Calculated properties

Task: estimate the r²SCAN+rVV10 result for Cs2TeSe2 (No. 36).
Answer: ΔE_f -1.04 eV/atom